Calculated properties

compound  space group  method  remark  ΔEf [eV per atom]
MoZn2  R-3m  DFT-HSE06  -  0.16
ZrTi2N3  P4/mmm  WC  doubtful: it includes the strain energy of another functional's geometry  -2.09
CaMgYZn  P4mm  DFT-PBEsol  -  -0.19
BaYLiAg  I4/mmm  DFT-r2SCAN  -  -0.08
Sc2Si2Se7  C2/m  r2SCAN+rVV10  -  -0.94
Ga2AlAsSe2S  Cm  DFT-HSE06  -  -0.75
TaCu2Al  P4/mmm  DFT-PBEsol  -  -0.12
Pd3Pt2AuIn6  Immm  DFT-r2SCAN  -  -0.48